Simulation summary

Within PBEsol+DMFT at 600 K with a fixed double counting, Ni2KSe2 [No. 139] (double counting: fixed, kelvin: 600) is found to have a relative DMFT spectral weight of the magnetic ions at the poorer gap edge (taken as 0 for no gap or a gap set by a wide band) of 0.0 %.
Ir2RhCoFe2 [No. 164] (double counting: fixed, kelvin: 600) was studied in PBEsol+DMFT at 600 K with a fixed double counting, where its relative DMFT spectral weight of the magnetic ions at the poorer gap edge (taken as 0 for no gap or a gap set by a wide band) equals 0.0 %.
GdFe4Ga2Al6 [Immm] (double counting: fixed, kelvin: 600) was studied in PBEsol+DMFT at 600 K with a fixed double counting, where its relative DMFT spectral weight of the magnetic ions at the poorer gap edge (taken as 0 for no gap or a gap set by a wide band) equals 0.0 %.
Within PBEsol+DMFT at 600 K with a fixed double counting, ScCo5 [F-43m] (double counting: fixed, kelvin: 600) is found to have a relative DMFT spectral weight of the magnetic ions at the poorer gap edge (taken as 0 for no gap or a gap set by a wide band) of 0.0 %.
Within PBEsol+DMFT at 600 K with a fixed double counting, Pd2NiLi [No. 139] (double counting: fixed, kelvin: 600) is found to have a relative DMFT spectral weight of the magnetic ions at the poorer gap edge (taken as 0 for no gap or a gap set by a wide band) of 0.0 %.
Ti2RaAs2O [No. 123] was studied in PBEsol+DMFT at 600 K with a fixed double counting, where its relative DMFT spectral weight of the magnetic ions at the poorer gap edge (taken as 0 for no gap or a gap set by a wide band) equals 0.0 %.
Co2Ni3Zn5 [Cmmm] (double counting: fixed, kelvin: 600) was studied in PBEsol+DMFT at 600 K with a fixed double counting, where its relative DMFT spectral weight of the magnetic ions at the poorer gap edge (taken as 0 for no gap or a gap set by a wide band) equals 0.0 %.
Ti3O2F5 [No. 71] (u: 5.6, double counting: fixed, kelvin: 600) was studied in PBEsol+DMFT at 600 K with U = 5.6 eV and a fixed double counting, where its relative DMFT spectral weight of the magnetic ions at the poorer gap edge (taken as 0 for no gap or a gap set by a wide band) equals 0.0 %.
Within PBEsol+DMFT at 600 K, Tc3Cr3La5O18 [No. 8] (double counting: following, kelvin: 600) is found to have a relative DMFT spectral weight of the magnetic ions at the poorer gap edge (taken as 0 for no gap or a gap set by a wide band) of 51 %.
Within PBEsol+DMFT at 600 K with a fixed double counting, BeFe3Zr2 [No. 194] (double counting: fixed, kelvin: 600) is found to have a relative DMFT spectral weight of the magnetic ions at the poorer gap edge (taken as 0 for no gap or a gap set by a wide band) of 0.0 %.
KNaMn2O4 [Pmmn] (double counting: following, kelvin: 600) was studied in PBEsol+DMFT at 600 K, where its relative DMFT spectral weight of the magnetic ions at the poorer gap edge (taken as 0 for no gap or a gap set by a wide band) equals 57 %.
GaNi3 [No. 221] (u: 6.8, j: 0.88, double counting: fixed, kelvin: 600) was studied in PBEsol+DMFT at 600 K with U = 6.8 eV, J = 0.88 eV and a fixed double counting, where its relative DMFT spectral weight of the magnetic ions at the poorer gap edge (taken as 0 for no gap or a gap set by a wide band) equals 0.0 %.